Formula & Space group & Case & Functional & Remark & Highest-frequency Γ mode without LO–TO splitting [cm-1] \\
\hline
Y3ZnNiCuAl3 & No. 174 & - & PET-OMat-S (machine-learned potential) & without LO-TO splitting & 280 \\
Ni5AuSn6 & No. 148 & -2.25% (0001) biaxial strain & PBEsol & without LO-TO splitting & 246 \\
Ag2ZnSiSSe3 & No. 8 & - & PBEsol & without LO-TO splitting & 457 \\
CaBe2P2 & P-3m1 & - & PET-OMAD-S (machine-learned potential) & without LO-TO splitting & 521 \\
NbAg4 & I4/m & - & PBEsol & without LO-TO splitting & 186 \\
YLuO3 & No. 62 & - & PBEsol & without LO-TO splitting & 648 \\
PBiO5 & No. 15 & - & r²SCAN & without LO-TO splitting & 1033 \\
In2SiSTe2 & No. 156 & - & LDA & doubtful: it relaxed to a cell whose proportions differ from the given one's by over 8%; without LO-TO splitting & 234 \\